optB88-vdW//rev-vdW-DF2 gives the reaction HCHO* → HCO* + H* on Mo(110) with 1.1 toluene per nm² preadsorbed (simulation cell of 1.75 nm² in the surface plane) (remark: the same calculation in rev-vdW-DF2 missed its lab check on clean surfaces' barriers; the clean surface's cell may differ in width) an energy of the transition state less that on the clean surface, both relative to the gas of -0.03 eV. r²SCAN+rVV10//rev-vdW-DF2 predicts that the reaction CH3CH(CH3)OH* → CH3CH(CH2)OH* + H* on Ru(0001) precovered with 1.3 hfac per nm² (1.59 nm² cell, hfac: hexafluoroacetylacetonate) (remark: the same calculation in rev-vdW-DF2 missed its lab check on clean surfaces' barriers; the clean surface's cell may differ in width) has an energy of the transition state less that on the clean surface, both relative to the gas of -0.44 eV.